Computed values

Pt3Zn2 (R-3m) | PBEsol | bulk modulus: 216 GPa
La2Pd3AuAs4 (P-4m2), neutral As vacancy (site 3 of 3), 30-atom cell, from the pure elements | MACE-MPA-0 (machine-learned potential) | formation energy: 1.3 eV
RuNi2Cu (R3m), (11-20) surface plane, 6.4 Å film | HSE06 | work function: 4.2 eV
Ta2CrS5Se (Cm) | HISS | largest spin moment on one atom: 2.817 μB
SrAgCrTe3 (P2_1/m), (010) surface plane, 8.4 Å film | r2SCAN | largest spin moment on one atom: 3.429 μB
Ga7P2As5 (I-4m2), Te_As (site 3 of 3), 1 in 10 | AM05 (remark: doubtful: it includes the strain energy of another functional's geometry) | substitution energy: 1.2 eV
CaPdAgZn (R3m) | r2SCAN | volume: 21 Å³ per atom
BaSn2Ge (I-42m) | MACE-MPA-0 (machine-learned potential) | bulk modulus: 35 GPa
TiAu2 (I4/mmm) | r2SCAN | density of states within about 0.4 eV of the Fermi level: 0.509 states/eV per atom | spin polarisation near the Fermi level: 42.41 % | largest spin moment on one atom: 0.461 μB
PdAu2Sn2Sb2 (C2/m), (110) surface plane, 7.9 Å film | HSE06 | calculated band gap: 0.0 eV
Sr5Pt2Sn (Fmmm), Ag_Pt, 1 in 8 | r2SCAN | lattice constant a: 11.74 Å | lattice constant b: 11.72 Å | lattice constant c: 15.39 Å | mean distance from the doped site to its nearest neighbour: 2.788 Å | change in volume per atom: 1.164 %
TeSe3O8 (C2) | MACE-MPA-0 (machine-learned potential) | highest zone-centre vibration of the computed cell: 759.5 cm⁻¹
Mn2Ni5Si (Pbam), Co_Mn, 1 in 8 | PET-OMat-S (machine-learned potential) | substitution energy: 0.7 eV
Zr2CoGe (P2_1/m), (001) surface plane, 13.7 Å film | HISS | work function: 2.8 eV
Sr2SnO4 (Cmce), Ga_Sn, 1 in 4 | r²SCAN+rVV10 | substitution energy: 1.6 eV
Ti3Nb3Al10 (Cmmm), Ti_Al× (next to 8 Al and 4 Nb), 32-atom cell, from the pure elements | r2SCAN | formation energy: 0.1 eV
ordered PbHf0.5Ti0.5O3 (Cm), V_O× (site 4 of 4), 30-atom cell | r2SCAN | mean outward shift of the defect site's first shell of neighbours: 0.048 Å | largest shift of a host atom: 0.188 Å
RaTe, (110)-oriented film, about 13 Å thick | TASK | ionization energy: 3.7 eV
CsLiMgS2 (I-4m2), (100) surface plane, 8.3 Å film | HSEsol | calculated band gap: 3.9 eV
SrIrZn2 (P63/mmc), Au substituting for Zn, 1 in 16 | PBEsol | substitution energy: 0.1 eV
SrGe2P2 (R-3m), two-dimensional structure, 1 layer | HSE06 (remark: doubtful: it includes the strain energy of another functional's geometry) | formation energy: -0.4 eV per atom
Hf3Zr3NiSb2 (P31m), Zr_Hf×, 27-atom cell, from the pure elements | r2SCAN | formation energy: 0.0 eV
K2ScBiTe4 (P2/m), Pb_Bi, 1 in 4 | LDA (remark: doubtful: it includes the strain energy of another functional's geometry) | substitution energy: 0.5 eV
ordered In0.5Ga0.5Se0.5Te0.5 (P6_3mc), two-dimensional structure, 3 layers | HSE06+D3 | calculated smallest direct gap: 1.414 eV